hydroxylated monoclinic HfO2(-111) surface (2.3 terminal OH/nm², 2.3 bridging OH/nm²), O atom (in C3H7AlO; bonded to C and Al, and to Hf of the surface) of the adsorbed product of the step O-H* + O-AlMe(OiPr)* → (O)2Al(OiPr)* + CH4 (earlier: AlMe2(OiPr) monomer binds at O-H and loses Me as CH4), areal coverage of 0.76 per square nanometer; r2SCAN on r2SCAN+rVV10 geometries (remark: the product may have lower forms); Q_Bader of O (ground state): -1.37 e; Bader charge on O in the core-hole state, including the charge of the hole: -0.80 e; Bader electron gain ΔN of the adsorbate in response to core ionization (overestimates the transferred charge): 0.20
chlorinated α-Al2O3(0001) surface holding 5.1 bridging OH and 5.1 terminal Cl per nm², O atom (in C4H10AlO; bonded to C and Al, and to Al of the surface) of the adsorbed product of the step O-H* + AlMe2(OiPr) → O-AlMe(OiPr)* + CH4, areal coverage of 0.73 per square nanometer; r2SCAN on r2SCAN+rVV10 geometries (remark: the product may have lower forms); Q_Bader of O (ground state): -1.43 e; Bader charge on O in the core-hole state, including the charge of the hole: -0.84 e; Bader electron gain ΔN of the adsorbate in response to core ionization (overestimates the transferred charge): 0.18